First-principles data

With r²SCAN, we obtain for V5Mn4Ir (space group P4/mmm) a shear modulus G of 83.3 GPa, an E of 201 GPa, a transverse contraction ratio of 0.20, a density of 8.23 g/cm^3, a bulk modulus of elasticity of 113 GPa and a universal anisotropic index of 0.27.
Calculations on Ti2S (space group Pnma) with r²SCAN yield a shear modulus G of 78.3 GPa, an E of 198 GPa, a transverse contraction ratio of 0.27, a density of 4.95 g/cm^3, a bulk modulus of elasticity of 136 GPa and a universal anisotropic index of 0.95. When Ti2S (Pnnm) is measured, the density is 4.8 g/cm³.
With r²SCAN, we obtain for TiW3B4 (space group Pmm2) a shear modulus G of 225 GPa, an E of 549 GPa, a transverse contraction ratio of 0.22, a density of 13 g/cm^3, a bulk modulus of elasticity of 326 GPa and a universal anisotropic index of 0.11.
Calculations on BaCaZn2Ge2 (space group P-3m1) with r²SCAN yield a shear modulus G of 38.3 GPa, an E of 91.7 GPa, a transverse contraction ratio of 0.20, a density of 5.15 g/cm^3, a bulk modulus of elasticity of 47.9 GPa and a universal anisotropic index of 0.74.
Calculations on Mg5Ga4 (space group C2/m) with r²SCAN yield a shear modulus G of 23.2 GPa, an E of 60.6 GPa, a transverse contraction ratio of 0.31, a density of 3.69 g/cm^3, a bulk modulus of elasticity of 52.4 GPa and a universal anisotropic index of 0.23.
Calculations on anti-Th3P4-type Gd4Sb3 with r2SCAN+rVV10 yield a shear modulus G of 37.3 GPa, an E of 95.0 GPa, a transverse contraction ratio of 0.27, a density of 8.30 g/cm^3, a bulk modulus of elasticity of 69.4 GPa and a universal anisotropic index of 0.30.
With r2SCAN+rVV10, we obtain for C6H6LaNO8S (space group P-1) a shear modulus G of 17.7 GPa, an E of 46.2 GPa, a transverse contraction ratio of 0.30, a density of 2.67 g/cm^3, a bulk modulus of elasticity of 36.3 GPa and a universal anisotropic index of 3.7.
Calculations on Zr2GeTe (space group R3m) with r²SCAN yield a shear modulus G of 59.0 GPa, an E of 148 GPa, a transverse contraction ratio of 0.26, a density of 7.01 g/cm^3, a bulk modulus of elasticity of 102 GPa and a universal anisotropic index of 0.91.
Calculations on ScZrN (space group P-6m2) with r²SCAN yield a shear modulus G of 67.7 GPa, an E of 172 GPa, a transverse contraction ratio of 0.27, a density of 5.22 g/cm^3, a bulk modulus of elasticity of 123 GPa and a universal anisotropic index of 1.7.
With r²SCAN, we obtain for Tl2B12H12 (space group Fm-3) a shear modulus G of 4.7 GPa, an E of 12.7 GPa, a transverse contraction ratio of 0.36, a density of 2.98 g/cm^3, a bulk modulus of elasticity of 15.2 GPa and a universal anisotropic index of 0.17.
With r2SCAN+U, we obtain for CaU(PO4)2 (space group Pnma) a shear modulus G of 51.4 GPa, an E of 136 GPa, a transverse contraction ratio of 0.32, a density of 5.19 g/cm^3, a bulk modulus of elasticity of 125 GPa and a universal anisotropic index of 3.5.
With r²SCAN, we obtain for Hf3Ti4TaN8 (space group R-3m) a shear modulus G of 180 GPa, an E of 446 GPa, a transverse contraction ratio of 0.24, a density of 10.1 g/cm^3, a bulk modulus of elasticity of 285 GPa and a universal anisotropic index of 0.27.